Relaxed structures from a DFT study of the reaction Bi(CH3)3(g) → Bi(CH3)2* + CH3* (dissociative adsorption; Bi(CH3)2 goes to the As atom and CH3 to the In atom) at two bonded surface atoms (bare In and bare As) on clean InAs(110)

They can include metastable forms and reference structures, such as a clean host or a free molecule. Learned potentials proposed many of the starting structures, and made any amorphous part.

A slab (As30H12In30), relaxed in r2SCAN+rVV10 with the first 24 atoms held:
72
Lattice="12.9031 0 0 0 12.1652 0 0 0 30" pbc="T T F"
H 0 1.01 6
H 4.301 1.01 6
H 8.602 1.01 6
H 0 7.093 6
H 4.301 7.093 6
H 8.602 7.093 6
H 2.151 3.679 6.18
H 6.452 3.679 6.18
H 10.753 3.679 6.18
H 2.151 9.761 6.18
H 6.452 9.761 6.18
H 10.753 9.761 6.18
In 0 0 7.429
In 4.301 0 7.429
In 8.602 0 7.429
As 2.151 4.562 7.429
As 6.452 4.562 7.429
As 10.753 4.562 7.429
In 0 6.083 7.429
In 4.301 6.083 7.429
In 8.602 6.083 7.429
As 2.151 10.645 7.429
As 6.452 10.645 7.429
As 10.753 10.645 7.429
In 10.755 2.949 9.535
In 2.152 2.953 9.54
In 6.45 2.953 9.538
In 2.153 9.034 9.537
In 6.449 9.035 9.539
In 10.753 9.033 9.538
As 0.004 1.427 9.606
As 4.301 1.427 9.606
As 8.601 1.431 9.601
As 0.002 7.512 9.604
As 4.301 7.509 9.606
As 8.6 7.512 9.603
As 2.151 4.435 11.731
As 6.452 4.435 11.727
As 10.754 4.431 11.724
In -0.001 5.969 11.713
In 4.3 5.97 11.72
In 8.605 5.965 11.71
As 2.153 10.514 11.728
As 6.453 10.521 11.726
As 10.755 10.518 11.727
In 0.003 12.05 11.717
In 4.301 12.052 11.719
In 8.605 12.054 11.711
As 0.001 1.434 13.86
As 4.301 1.437 13.861
As 8.602 1.435 13.857
As -0.001 7.518 13.856
As 4.303 7.519 13.863
As 8.602 7.516 13.854
In 2.15 2.966 13.961
In 6.453 2.966 13.956
In 10.752 2.963 13.954
In 2.15 9.045 13.958
In 6.453 9.05 13.953
In 10.75 9.046 13.954
In 8.607 5.543 15.547
In 0.005 5.545 15.553
In 4.307 5.543 15.557
In 0.003 11.625 15.555
In 4.303 11.625 15.551
In 8.605 11.624 15.551
As 2.153 4.256 16.278
As 6.457 4.255 16.275
As 10.757 4.256 16.273
As 2.153 10.337 16.277
As 6.455 10.336 16.274
As 10.754 10.337 16.275

A slab (As30BiC3H21In30), relaxed in r2SCAN+rVV10 with the first 24 atoms held:
85
Lattice="12.9031 0 0 0 12.1652 0 0 0 30" pbc="T T F"
H 0 1.01 6
H 4.301 1.01 6
H 8.602 1.01 6
H 0 7.093 6
H 4.301 7.093 6
H 8.602 7.093 6
H 2.151 3.679 6.18
H 6.452 3.679 6.18
H 10.753 3.679 6.18
H 2.151 9.761 6.18
H 6.452 9.761 6.18
H 10.753 9.761 6.18
In 0 0 7.429
In 4.301 0 7.429
In 8.602 0 7.429
As 2.151 4.562 7.429
As 6.452 4.562 7.429
As 10.753 4.562 7.429
In 0 6.083 7.429
In 4.301 6.083 7.429
In 8.602 6.083 7.429
As 2.151 10.645 7.429
As 6.452 10.645 7.429
As 10.753 10.645 7.429
In 2.148 2.95 9.535
In 6.456 2.952 9.54
In 10.753 2.955 9.54
In 2.152 9.032 9.535
In 6.452 9.032 9.536
In 10.752 9.033 9.538
As 4.303 1.432 9.602
As 8.606 1.427 9.606
As 12.9 1.428 9.603
As 0 7.509 9.609
As 4.302 7.509 9.6
As 8.603 7.509 9.607
As 2.15 4.431 11.724
As 6.458 4.431 11.733
As 10.754 4.432 11.736
In 0.002 5.968 11.724
In 4.305 5.955 11.701
In 8.605 5.969 11.721
As 2.151 10.523 11.722
As 6.455 10.518 11.725
As 10.75 10.512 11.732
In 12.898 12.047 11.711
In 4.306 12.053 11.711
In 8.603 12.055 11.721
As 4.312 1.446 13.85
As 4.303 7.507 13.819
As 0.004 1.432 13.852
As 8.592 1.437 13.869
As 0.01 7.509 13.878
As 8.602 7.514 13.869
In 2.166 9.038 13.936
In 6.444 9.037 13.945
In 2.157 2.966 13.954
In 6.449 2.994 13.987
In 10.751 2.954 13.964
In 10.758 9.034 13.957
In 4.315 11.642 15.542
In 12.896 11.625 15.544
In 0.011 5.525 15.572
In 8.599 5.542 15.574
In 8.608 11.618 15.553
In 4.295 5.679 15.677
As 2.165 4.233 16.262
As 6.438 4.283 16.299
As 10.753 4.25 16.283
As 2.162 10.35 16.251
As 6.45 10.33 16.27
As 10.758 10.327 16.281
H 1.022 7.933 18.091
Bi 3.755 7.321 18.263
H 1.22 6.292 18.792
C 1.57 7.323 18.808
H 3.923 10.027 18.931
C 4.347 9.157 19.427
H 5.432 9.219 19.445
H 3.94 4.875 19.602
H 1.471 7.741 19.809
H 5.419 5.806 19.94
C 4.334 5.853 19.873
H 3.942 9.042 20.431
H 3.909 6.183 20.819

A slab (As30BiC3H21In30), relaxed in r2SCAN+rVV10 with the first 24 atoms held:
85
Lattice="12.9031 0 0 0 12.1652 0 0 0 30" pbc="T T F"
H 0 1.01 6
H 4.301 1.01 6
H 8.602 1.01 6
H 0 7.093 6
H 4.301 7.093 6
H 8.602 7.093 6
H 2.151 3.679 6.18
H 6.452 3.679 6.18
H 10.753 3.679 6.18
H 2.151 9.761 6.18
H 6.452 9.761 6.18
H 10.753 9.761 6.18
In 0 0 7.429
In 4.301 0 7.429
In 8.602 0 7.429
As 2.151 4.562 7.429
As 6.452 4.562 7.429
As 10.753 4.562 7.429
In 0 6.083 7.429
In 4.301 6.083 7.429
In 8.602 6.083 7.429
As 2.151 10.645 7.429
As 6.452 10.645 7.429
As 10.753 10.645 7.429
In 2.154 2.95 9.535
In 6.453 2.956 9.541
In 10.748 2.952 9.54
In 2.15 9.031 9.534
In 6.453 9.033 9.538
In 10.753 9.032 9.536
As -0.001 1.432 9.601
As 4.305 1.428 9.603
As 8.599 1.426 9.607
As 0 7.509 9.6
As 4.303 7.509 9.609
As 8.602 7.509 9.607
As 2.153 4.433 11.722
As 6.452 4.433 11.737
As 10.746 4.431 11.733
In 4.302 5.969 11.725
In 8.601 5.971 11.723
In 12.9 5.955 11.702
As 2.152 10.523 11.719
As 6.457 10.51 11.734
As 10.75 10.515 11.727
In 4.31 12.046 11.71
In 8.604 12.054 11.725
In 12.898 12.051 11.708
As 4.303 1.433 13.848
As 12.895 1.449 13.843
As 0.001 7.505 13.821
As 8.616 1.432 13.875
In 2.15 2.966 13.948
As 4.293 7.508 13.88
As 8.605 7.513 13.873
In 2.137 9.038 13.933
In 10.764 9.035 13.949
In 6.46 2.954 13.965
In 10.756 2.994 13.985
In 6.448 9.033 13.961
In 4.311 11.627 15.54
In 12.886 11.648 15.534
In 4.298 5.522 15.573
In 8.613 5.542 15.58
In 8.596 11.612 15.56
In 0.015 5.673 15.678
As 2.137 10.359 16.24
As 2.146 4.228 16.258
As 6.459 4.248 16.285
As 10.774 4.28 16.301
As 6.443 10.322 16.288
As 10.76 10.33 16.273
H 3.379 7.857 17.759
Bi 0.665 7.327 18.23
C 2.885 7.405 18.618
H 3.235 6.388 18.785
H 0.53 10.009 18.982
C 0.072 9.135 19.437
H 11.892 9.222 19.423
H 3.058 8.017 19.502
H 0.644 4.868 19.558
C 0.244 5.833 19.865
H 12.071 5.756 20.008
H 0.442 8.979 20.449
H 0.726 6.169 20.781

A slab (As30BiC3H21In30), relaxed in r2SCAN+rVV10 with the first 24 atoms held:
85
Lattice="12.9031 0 0 0 12.1652 0 0 0 30" pbc="T T F"
H 0 1.01 6
H 4.301 1.01 6
H 8.602 1.01 6
H 0 7.093 6
H 4.301 7.093 6
H 8.602 7.093 6
H 2.151 3.679 6.18
H 6.452 3.679 6.18
H 10.753 3.679 6.18
H 2.151 9.761 6.18
H 6.452 9.761 6.18
H 10.753 9.761 6.18
In 0 0 7.429
In 4.301 0 7.429
In 8.602 0 7.429
As 2.151 4.562 7.429
As 6.452 4.562 7.429
As 10.753 4.562 7.429
In 0 6.083 7.429
In 4.301 6.083 7.429
In 8.602 6.083 7.429
As 2.151 10.645 7.429
As 6.452 10.645 7.429
As 10.753 10.645 7.429
In 2.152 2.952 9.539
In 6.453 2.95 9.536
In 10.754 2.951 9.538
In 2.152 9.035 9.538
In 6.451 9.035 9.538
In 10.754 9.033 9.537
As 0.001 1.427 9.605
As 4.302 1.427 9.606
As 8.604 1.427 9.605
As 0.002 7.51 9.605
As 4.302 7.511 9.602
As 8.602 7.511 9.604
As 2.154 4.431 11.731
As 6.453 4.433 11.725
As 10.755 4.437 11.726
In 0.005 5.968 11.717
In 4.303 5.967 11.71
In 8.603 5.969 11.715
As 2.153 10.513 11.733
As 6.452 10.514 11.732
As 10.756 10.512 11.728
In 0.003 12.047 11.714
In 4.302 12.049 11.718
In 8.605 12.045 11.714
As 0.002 1.435 13.853
As 4.304 1.431 13.864
As 8.607 1.433 13.853
As 0.006 7.514 13.864
As 4.305 7.507 13.85
As 8.605 7.517 13.862
In 2.152 2.962 13.964
In 6.455 2.961 13.953
In 10.756 2.963 13.952
In 2.16 9.041 13.965
In 6.45 9.041 13.962
In 10.758 9.044 13.96
In 0.005 5.537 15.558
In 8.609 5.541 15.555
In 4.3 5.562 15.585
In 0 11.629 15.551
In 4.306 11.622 15.562
In 8.612 11.628 15.55
As 2.153 4.247 16.285
As 6.459 4.249 16.269
As 10.757 4.248 16.275
As 2.148 10.342 16.281
As 6.463 10.341 16.28
As 10.757 10.336 16.279
H 4.959 7.659 17.2
H 3.225 7.39 17.598
C 4.227 7.535 18.004
H 4.234 8.458 18.584
H 7.531 6.321 18.7
Bi 4.849 5.858 19.422
C 6.95 6.692 19.544
H 6.896 7.779 19.513
H 7.414 6.366 20.474
H 3.081 7.214 21.146
C 4.158 7.067 21.214
H 4.666 8.03 21.196
H 4.397 6.535 22.133
